Q: What does r2SCAN on HSE06 geometries give for a Hf interstitial (Hf(i)) in m-HfO2 (charge +3, spin 1/2, about C1 symmetry, nucleus: Hf with 7 O at 2.00 to 2.24 Å, 2.92 Å from the atom with the most spin) (remark: hardly checked against measurements for such a metal; the orbital term is left out, and may be large; the isotropic part lacks core polarization)?
A: The A_iso(¹⁷⁷Hf) is -6.60 MHz and the ¹⁷⁷Hf anisotropic hyperfine parameter b (A∥ = a + 2b) is 1.17 MHz.